BaRuZnP (P4/nmm) by DFT (r2SCAN) -> lattice parameter along the a axis 4.000 angstrom, c 11.95 angstrom, D<sub>calc</sub> 5.814 g/cm³, avg. NN distance r<sub>NN</sub> 2.700 angstrom, shortest interatomic distance d<sub>min</sub> 2.318 angstrom
pyrochlore In<sub>2</sub>O<sub>7</sub>Si<sub>2</sub>, Cu<sub>Si</sub>, 1 in every 8 substituted by DFT (r2SCAN) -> lattice parameter along the a axis 9.477 angstrom, ⟨d<sub>NN</sub>⟩ (dopant site, 6-fold coordination) 1.926 angstrom, relative change in mean atomic volume 1.428 %
Cs2LiCrBr6 (P-3m1) by DFT (r2SCAN) -> lattice parameter along the a axis 7.578 angstrom, c 6.404 angstrom, D<sub>calc</sub> 4.192 g/cm³, avg. NN distance r<sub>NN</sub> 2.798 angstrom, shortest interatomic distance d<sub>min</sub> 2.529 angstrom
Mg<sub>2</sub>Pb<sub>3</sub>Se<sub>3</sub>Te<sub>2</sub> (Imm2, no. 44) by DFT (r2SCAN) -> lattice parameter along the a axis 4.254 angstrom, cell parameter along the b axis 6.155 angstrom, c 21.62 angstrom, D<sub>calc</sub> 6.820 g/cm³, avg. NN distance r<sub>NN</sub> 2.923 angstrom, average distance between Te and its 6 nearest neighbours 3.120 angstrom